First-principles data

NbNiSn (space group F$\bar{4}$3m) by DFT-r2SCAN → formation energy -0.19 eV per atom
Mo$_3$B$_2$ (space group P4/mbm), molybdenum-site zirconium (ZrMo) (12-fold site), 1 of 18 replaced by PET-OMat-S (machine-learned potential) → substitution energy 0.13 eV
Cs$_2$MoOF$_5$ (space group I4mm) by DFT-HSE06 → formation energy -2.78 eV per atom
SrBeSbH(11$\bar{2}$0) slab (space group P3m1), 16.8-Å-thick slab by MS-PBEl → theoretical smallest direct gap 1.798 eV
BaSr$_3$Sb$_4$H$_4$ (space group P1) by DFT-PBEsol → formation energy -0.64 eV per atom
Fe$_{14}$CoNi (space group I4/mmm) by SevenNet-0 (machine-learned potential) → bulk modulus 140 GPa
La$_2$PtPd$_2$(0 0 1) slab (space group Immm), 12.1-Å-thick slab by r2SCAN+SOC → density of states within about 0.2 eV of the Fermi level 0.669 states/eV per atom
ZrPd3 (space group I4/mmm), (100) surface, 5.9 Å film by DFT (LDA) (remark: doubtful: it includes the strain energy of another functional's geometry) → surface energy 2.34 J/m²
two-layer pseudowollastonite (monocalcium silicate), calcium-site antimony (SbCa) (site 2 of 2), 1 of 6 replaced by DFT-r2SCAN → net spin moment of the cell 1 μB, largest spin moment on one atom 0.164 μB
MnNb$_5$Ge$_2$ (space group P$\bar{4}$m2) by DFT-r2SCAN (remark: doubtful: a missing or small moment may come from starting with too little spin, or none) → bulk modulus 191 GPa
Nb8CN3 (space group P-3m1), neutral N vacancy (site 1 of 2), 48-atom cell by optPBE-vdW → density of states within about 0.4 eV of the Fermi level 0.531 states/eV per atom
Ta$_3$B$_4$ (space group Immm), tantalum-site palladium (PdTa) (7-fold site), 1 of 15 replaced by DFT-PBEsol → substitution energy 2.35 eV